First-principles data

crystal & symmetry & case & theory & remark & result \\
\hline
baddeleyite-type HfO2 & - & Ag_i, charge +1, atom: O with 3 Hf at 2.12 to 2.19 Å and 1 Ag at 2.13 Å, 2.1 Å from the defect & PBEsol ΔSCF on r2SCAN geometries & such values missed their lab check & O 1s BE shift referenced to the same crystallographic site in the pristine host 0.38 eV; O 1s core-level shift with respect to the site-averaged pristine bulk value 0.15 eV \\
polar orthorhombic (Pca21) Hf0.5Zr0.5O2 with N on 9.38% of the anion sites and compensating vacancies on 4.69% of the O sites & - & 0 GPa, Hf16Zr16O55N6 quasirandom supercell, single configuration & r2SCAN & not checked against measurements; a more distorted form of the stress-free polar phase is lower & VRH bulk modulus 218 GPa; shear modulus G (VRH) 96 GPa \\
gas-phase reaction [Pb(NH2)2]2 → 2 Pb(NH2)2 & - & - & a collision-limit estimate on ωB97M(2)//PBE0-D3(BJ) & not checked against measurements & common logarithm of an upper bound on the high-pressure-limit rate constant in s⁻¹ at 200 °C 3.1; common logarithm of an upper bound on the high-pressure-limit rate constant in s⁻¹ at 300 °C 6.0; common logarithm of an upper bound on the high-pressure-limit rate constant in s⁻¹ at 400 °C 8.1 \\
a single Cr adatom on Mo(110) & - & - & r2SCAN+rVV10 & functionals disagree on its spin & shortest distance to an Mo atom at the most stable adsorption site 2.61 Å; Δz from the clean surface's topmost atom, at the most stable binding site 2.06 Å; Bader partial charge at the energetically preferred site 0.27 e; abs(ms) of the adatom from Hirshfeld partitioning, lowest-energy adsorption site 4.01 μ_B \\
breakdown of O2 already adsorbed on mixed cobalt/silicon-terminated CoSi(100) into 2 adsorbed oxygen atoms & - & - & rev-vdW-DF2 & this method missed its lab check; it probably has a faster way to split & activation energy (Ea) relative to the adsorbed reactant state 0.12 eV; transition-state energy relative to the gas-phase reactant -2.21 eV \\
Pt3Sb & I4/mmm & r²SCAN geometry & LAK & - & ρ₀λ product along a (constant mean free path approximation) 39.3 ×10⁻¹⁶ Ω m²; resistivity–mean free path product for transport along c, constant-λ approximation 178 ×10⁻¹⁶ Ω m²; resistivity-mean free path product ρλ in the constant-λ approximation (from the orientationally averaged conductivity) 53.0 ×10⁻¹⁶ Ω m² \\
self-diffusion of Ru along the hcp-Ru (20-21)/[1-210] symmetric tilt GB & - & - & r2SCAN & this method missed its lab check & vacancy migration barrier along [1-210] (Ru vacancy) 1.09 eV; vacancy migration barrier along [10-1-4] (Ru vacancy) 2.36 eV; Em of the Ru self-interstitial along [1-210] 0.23 eV \\
Ti on Hf's site in a stack of monoclinic HfO2(010) between Mo(110) electrodes with 5.6 more O per nm² & - & 3.2 Å from the electrode's outer plane at interface 1, in the monoclinic HfO2, at a site bonded to 7 O, 9.4×10¹³ per cm² & r2SCAN & one site in one model; only its sign was checked against measurements & change in n-type Schottky barrier height, ΔSBH_n (positive with rising EWF) 0.07 eV \\
β-Si3N4 & P63/m & C on N's site next to O on N's site, charge 0, Cs symmetry, local vibrational mode: the only one, mainly a stretch of Si-C & r2SCAN & - & harmonic isotope shift ν(¹³C) − ν(¹²C) for substitution of the defect C atom -34.5 cm^-1; change in harmonic wavenumber when one silicon-28 atom 1.71 Å from the defect's carbon is replaced by silicon-30 -4.6 cm^-1 \\
alpha-quartz SiO2 & P3221 & Cr on Si's site, charge -2, spin 2, about C2 symmetry, nucleus: Si with 4 O at 1.56 to 1.65 Å, 3.11 Å from the atom with the most spin, mean of 2 alike & HSE06 & - & site spin magnetisation (Voronoi-cell integration) 0.005 electrons; l = 1 component of the spin population in the atom's PAW sphere 0.001 electrons; integrated d spin density inside the atomic PAW sphere 0.002 electrons \\
diamond cubic Si & Fd-3m & N on Si's site, charge -1, N relaxed off the site & HSE06 & from a small supercell, whose images affect the defect strongly & d(N–Si) for the 3 closest Si neighboring N or its starting site 1.83 Å; longitudinal force constant between N and each of the 3 nearest Si atoms neighboring it or its starting site 9.3 eV/Å²; N–Si distance (4th nearest Si among the neighbors of N and of its original site) 3.05 Å; longitudinal spring constant between nitrogen and its 4th nearest silicon atom among the neighbors of its relaxed and initial positions 1.9 eV/Å² \\
ferroelectric LiTaO3 & R3c & Zn on Li's site & DD-RSH-CAM & this method missed its lab check on levels & 300 K emission peak width (FWHM) for capture of a VBM hole by the 0 charge state 0.66 eV \\
a-InGaZnO4 at a low density of 5.24 g/cm³ & - & O atom (bonded to 1 In, 2 Ga and 1 Zn at 1.89 to 2.31 Å), quenched sample no. 5, free of defects & HSE06 on r2SCAN geometries & such values missed their lab check; a learned potential made the glass & ¹⁷O quadrupole coupling C_Q (eQV_zz/h) 2.84 MHz \\
SiC & F-43m & C substituting for Si at the (110) antiphase boundary, laterally displaced from the ideal structure, net charge 0 e (e > 0) & r2SCAN & - & shortest interatomic distance from C at the site adjacent to the fault plane (closest site) 1.663 Å; nearest-neighbor distance of C far from the fault 1.682 Å; relaxation volume at a bulk-like site far from the fault plane -9.6 Å³ \\
gas-phase reaction [AlCl2(OMe)]2 → 2 AlCl2(OMe) & - & - & CCSD(T)//PBE0-D3(BJ) & not checked against measurements & reaction enthalpy for dissociation at 298 K 291.5 kJ/mol \\
gas-phase ion-pair formation e⁻ + Ir(MeCp)(C2H4)2 → Ir(C2H4)2⁺ + MeCp⁻ + e⁻ & - & - & B2GP-PLYP-D3(BJ)//ωB97X-D3(BJ) & not checked against measurements; a ground state's spin is unsure & 0 K thermochemical limit for the reaction 9.82 eV \\
gaseous Ta(NtBu)(NMe2)3 & - & name: (tert-butylimido)tris(dimethylamido)tantalum & ωB97X-D3(BJ) & - & ZPE 10.183 eV \\
amorphous 1:2:1 indium-gallium-zinc oxide & - & O atom (bonded to 1 In and 3 Zn; 2.46 Å from the defect) at an O vacancy holding two H (charge 0; as two H on metals; the missing O was bonded to 1 In, 2 Ga and 1 Zn; nearest metals Ga at 1.8 Å, Ga at 2.1 Å, In at 2.1 Å, Zn at 2.6 Å and Zn at 3.6 Å) & LAK on r2SCAN geometries & such values missed their lab check; a learned potential made the glass & ¹⁷O quadrupole coupling C_Q (eQV_zz/h) 1.53 MHz \\
aqueous [In(NH3)(OH)(H2O)4]²⁺ & - & octahedral, singlet & B3LYP-D4/C-PCM with 12 explicit outer waters & - & avg. d(In–NH3) 2.241 Å; average indium–hydroxide bond distance 2.120 Å; mean In–O(water) bond distance 2.235 Å; no. of H-bonds donated to outer H₂O 10; number of hydrogen bonds donated to the solute by outer-shell water molecules 4 \\
(111) generalized stacking fault at the midpoint of the 1/6[11-2] shear in an fcc Cu0.75Pt0.25 random solid solution & - & no solute redistribution & r2SCAN & not checked against measurements & γ-surface energy 184 mJ/m² \\
gas-phase dissociative ionization e⁻ + GaCl(NEtMe) → Ga(NEtMe)⁺ + Cl + 2 e⁻ & - & - & PBE0-D3(BJ)//ωB97X-D3(BJ) & not checked against measurements & 0 K thermochemical limit for the reaction 9.75 eV \\
interstitial nitrogen just below the silicon-terminated (111) surface of NiSi2 & - & N coverage of 2.0 atoms/nm², most favorable site at most 2.58 Å beneath the surface & RPBE on rescaled rev-vdW-DF2 geometries & the same calculation in rev-vdW-DF2 missed its lab check on pure metals; a whole plane shifted sideways, so it may depend on the slab's size & N absorption energy E_abs referenced to gas-phase NH3 − 3/2 H2 (negative values are exothermic) 2.29 eV; energy referenced to nitrogen adsorbed on the surface 0.51 eV \\
Pb & Fm-3m & step along [011] on the (100) surface, unreconstructed, one layer high, from the vicinal (9 -1 1) surface with terraces 15.7 Å wide & LDA on rescaled PBEsol geometries & rough, as it depends on the slab's thickness; such dipoles came out smaller than the few measured ones & step-induced dipole moment μ per edge repeat (μ > 0 lowers the work function) 0.030 D \\
reaction [Cu(OH)(H2O)5]⁺ ⇌ [Cu(OH)2(H2O)3] + H2O + H⁺ in aqueous solution & - & - & r2SCAN-D4/SMD//B3LYP-D4 with 12 explicit outer waters & the same calculation in ωB97M-V/SMD missed its lab check; the method's mean absolute error on like measurements is 2.6 log units & pK_a at 25 °C 6.2 \\
surface reaction Al(C2H5)3(ads) + RhF6(ads) → Al(C2H5)3F(ads) + RhF5(ads) on Al/Rh-terminated RhAl(110) & - & - & r2SCAN+rVV10//rev-vdW-DF2 & this method puts whole depositions too far uphill; a bond is so stretched that an adsorbate may be little more than its pieces & energy of reaction with all species adsorbed separately -4.23 eV \\
GaP & F-43m & In substituting for Ga at the (110) antiphase boundary, laterally displaced from the ideal structure, net charge 0 e (e > 0) & HSE06 on r2SCAN geometries (VASP) & not checked against measurements; the reference site may not be converged & ΔE_seg (site adjacent to the fault plane, nearest position, negative = segregation favored) 0.033 eV; minimum segregation energy among sites near the fault, negative if attractive -0.084 eV \\
polar orthorhombic (Pca21) ZrO2 & - & (011) film at +2% biaxial strain & HSE06 on r2SCAN+rVV10 geometries & not checked against measurements & calculated band-gap energy 5.5 eV \\
a single Rh adatom at an A step (with a square microfacet), with Cu in every second site of its edge, of Rh(111) & - & - & transition-state theory on r2SCAN+rVV10 with PBEsol's prefactor & this method missed its lab check on barriers; the program warned about an electronic state; the slab's magnetism may be an artefact; the added element's arrangement is assumed; the prefactor is assumed, and may be tenfold off & exchange-mediated step-descent rate per path, 25 °C 1.3e+08 s⁻¹; exchange-mediated step-descent rate per path, 100 °C 9.2e+08 s⁻¹; exchange-mediated step-descent rate per path, 250 °C 8.9e+09 s⁻¹; exchange-mediated step-descent rate per path, 400 °C 3.1e+10 s⁻¹ \\
the aqueous cleavage of the Si-N bond of Si(NH2)3-NH2 (a cluster model of silicon nitride) by NH2OH (by its O) & - & 3 further explicit waters, etchant at 1 mol/L, an alternative to the lowest path found, associative path & PBE0-D3(BJ)/SMD//B3LYP-D4 & this method missed its lab check; ωB97M-V's Si-N barriers are far below those from measured etch rates & largest free energy barrier at 25 °C measured from the reactants or any preceding minimum 63.3 kJ/mol \\
reaction NH* → H* + N* on Sc/Si-terminated ScSi(010) (axes c < a < b) & - & - & harmonic transition-state theory on rev-vdW-DF2 & this method missed its lab check on barriers & lg(k_rev/s⁻¹) at 300 °C, site-normalised, unit coverages 2.7 \\
the aqueous cleavage of the Ga-O bond of Ga(OH)2(H2O)-OZn(OH)(H2O)2 (a cluster model of an oxide of In, Ga, Zn or Sn, such as IGZO or ITO) by acid hydrolysis with H3O⁺ & - & 3 further explicit waters, etchant at 1 mol/L, hydrolysis & ωB97M-V/SMD//B3LYP-D4 & this method missed its lab check; the change with temperature is unreliable; the metal has fewer neighbors than in many solids, so may react far more easily than its film; the metal may hold too few waters; ωB97M-V's barriers on metals are below measured ones; forms with a further bridge, which can be much lower, were left out & largest free energy barrier at 80 °C measured from the reactants or any preceding minimum 71.0 kJ/mol; log10 of the per-bond transition state theory rate in s⁻¹ at 80 °C in 1 M etchant 2.4; largest free energy barrier at 160 °C measured from the reactants or any preceding minimum 73.1 kJ/mol; log10 of the per-bond transition state theory rate in s⁻¹ at 160 °C in 1 M etchant 4.1 \\
pair of neutral Ca and Ba atoms in vacuum & - & state: lowest found, energy reference: free atoms & scalar-relativistic MP2 & not checked against measurements; less sure, as one determinant describes the pair poorly & interaction potential at an internuclear distance of 2.4 Å 3.539 eV; interaction potential at an internuclear distance of 2.6 Å 2.633 eV; interaction potential at an internuclear distance of 2.8 Å 2.110 eV; interaction potential at an internuclear distance of 3 Å 1.668 eV; interaction potential at an internuclear distance of 3.25 Å 1.022 eV \\